VPd5 intermetallic [Cmmm], (010) surface plane, 11.4 Å thick film by HSE -> net moment 0.27 μB/atom